Calculated properties

| compound | symmetry | functional | result |
|---|---|---|---|
| rhombohedral Ga$_3$Pd$_2$Li$_3$ | #160 | r²SCAN | ΔE$_f$ -0.6 eV/atom |
| orthorhombic InBiPb$_2$S$_5$ | #36 | r2SCAN+rVV10 | occupation n_5s per In atom 1.0; barycentre of the filled part of the In 5s band referenced to the valence band edge E$_v$ -6.56 eV; occupation n_5p per In atom 1.6; occupation n_3p per S atom 4.7; barycentre of the filled part of the S 3p band referenced to the valence band edge E$_v$ -2.27 eV |
| orthorhombic Ni$_3$Ta$_2$B$_2$ | #65 | r²SCAN | ⟨V$_{Bader}$⟩(Ta) 11.9 Å3; ⟨V$_{Bader}$⟩(Ni) 12.0 Å3; ⟨V$_{Bader}$⟩(B) 8.6 Å3 |
| trigonal MoAlAcO$_6$ | #149 | r²SCAN | energy spacing of the two uppermost valence bands 0.35 eV |